DFT results

When AgBr (Fm-3m) is measured, the static permittivity is 12.5 (298 K). At the r2SCAN level, bromargyrite (silver(I) bromide) shows a static dielectric constant κ of 12.
According to r2SCAN, triclinic LuScGeSiO₇ in P1 has an energy relative to the composition-weighted average of Sc₂GeSiO₇ and Lu₂GeSiO₇ in their Cm forms of -1.341 meV atom⁻¹.
At the RPBE level, a sheet of InCr₃O₄Cl₄ shows a maximum local spin moment of 2.936 μB.
According to HSE06, a sheet of WSSe has a calculated max. energy gap near EF of 2.253 eV and a calculated energy gap between occupied and unoccupied states of 2.253 eV.
According to LDA, monoclinic TaNbO₅ in P2/m has an a-axis lattice constant of 5.588 Å, a unit cell dimension b of 3.503 Å, a length of lattice vector c of 11.75 Å and a conventional unit cell angle β of 90.00 deg.
According to LAK, a neutral N interstitial in alpha-Zr in P63/mmc (36-atom cell, from the pure elements) (remark: doubtful: it includes the strain energy of another functional's geometry) has a ΔEf of -3.9 eV.
According to PBEsol, the (110) surface of FeCoNi2 in Pmmm (4.0 Å film) has an avg. NN distance rNN of 2.381 Å, a vertical distance between the film's topmost and bottommost nuclei of 2.006 Å and a separation of the closest pair of atoms of 2.361 Å.
At the rev-vdW-DF2 level, a sheet of monoclinic SnPtSe₄ in P2₁/m (thickness of 2 layers) shows a valence band maximum below the vacuum level of 5.7 eV.